Compound  System  Theory  Largest ∠Cl–W–S [°]
gaseous WCl5(SMe)  name: pentachloro(methanethiolato)tungsten  ωB97X-D3(BJ)  170